Simulation summary

CGe2Si5 (Cm), boron-for-silicon substitution (site 4 of 5), 1 in 30; r2SCAN+D3(BJ)-ATM+SOC (remark: doubtful: it includes the strain energy of another functional's geometry); substitution energy 1.71 eV
LuNi (Pnma), (010) slab, 8.0 Å film; r2SCAN+rVV10; work function 3.78 eV
VGe2 (I4/mmm), (100) surface, 9.7 Å film; WC; density of states within about 0.2 eV of the Fermi level 0.606 states/eV per atom
Co3Ga2Ge (Cmmm); PBEsol; density of states within about 0.4 eV of the Fermi level 0.574 states/eV per atom; spin polarisation near the Fermi level 16.83 %; largest spin moment on one atom 0.540 μB
AlB2-type BaGa2 (P6/mmm); OFR2; density of states within about 0.4 eV of the Fermi level 0.555 states/eV per atom
AlCo4Mn2Si (C2/m); SOGGA; density of states within about 0.4 eV of the Fermi level 0.449 states/eV per atom; spin polarisation near the Fermi level 78.15 %; largest spin moment on one atom 2.759 μB
CCr2Ga MAX phase, copper-for-chromium substitution, 1 in 16; r²SCAN (remark: doubtful); density of states within about 0.4 eV of the Fermi level 0.533 states/eV per atom; spin polarisation near the Fermi level 43.46 %; net spin moment of the cell 15.16 μB; largest spin moment on one atom 2.332 μB
Au2BaCa2 (Cmc21), neutral gold vacancy (7-fold site), 30-atom cell; vdW-DF3-opt2; density of states within about 0.4 eV of the Fermi level 0.739 states/eV per atom
Li2N2U (P-3m1), (11-20) slab, 8.6 Å film; LDA+SOC; net magnetic moment 0.20 μB/atom
AgCu2Sn4 (R-3m), (10-11) slab, 11.2 Å film; PBEsol; work function 4.25 eV
MoGeO4 (I41md); PET-OMat-S (machine-learned potential); bulk modulus 207 GPa
IrPdSi2 (Pmc21), (010) slab, 18.2 Å film; HSE06 (remark: doubtful: it includes the strain energy of another functional's geometry); surface energy 1.93 J/m2
Zr2WCr2Mo (C2/m); LDA (remark: doubtful: it includes the strain energy of another functional's geometry); formation energy -0.04 eV/atom
AgAl9CuTi (P4mm), tin-for-aluminum substitution (next to 8 Al, 2 Cu and 2 Ti), 1 in 36; r²SCAN; density of states within about 0.4 eV of the Fermi level 0.354 states/eV per atom
Au2Ti (I4/mmm), magnesium-for-titanium substitution, 11.1% Mg; r²SCAN; density of states within about 0.4 eV of the Fermi level 0.495 states/eV per atom; spin polarisation near the Fermi level 25.70 %; net spin moment of the cell 2.634 μB; largest spin moment on one atom 0.581 μB
Al2CuPd6 (Fmmm), (001) slab, 6.1 Å film; PBEsol; work function 4.91 eV